Calculated properties

| formula | space group | case | functional | result |
|---|---|---|---|---|
| Lu2NiIrAl4 | Amm2 | - | r2SCAN meta-GGA | lattice parameter a 6.937 angstrom; b lattice parameter 4.071 angstrom; c lattice constant 9.923 angstrom; volumetric mass density 8.401 g/cc; ⟨dNN⟩ 2.551 angstrom; min. Ni–1NN distance 2.444 angstrom |
| C4H5BrClN3 | P-1 | (001)-plane biaxial strain: +3% | HSE06+D3 | lattice parameter a 6.043 angstrom; b lattice parameter 7.536 angstrom; c lattice constant 8.229 angstrom; volumetric mass density 1.982 g/cc; ⟨dNN⟩ 1.236 angstrom; min. Br–1NN distance 1.869 angstrom |
| NiRh4Si2 | R-3m | - | r2SCAN meta-GGA | lattice parameter a 4.034 angstrom; c lattice constant 19.74 angstrom; volumetric mass density 9.426 g/cc; ⟨dNN⟩ 2.437 angstrom |
| CrBaS2 | P4/nmm | parallel magnetic moments | DFT (PBEsol) | lattice parameter a 4.534 angstrom; c lattice constant 8.934 angstrom; volumetric mass density 4.583 g/cc; ⟨dNN⟩ 2.539 angstrom |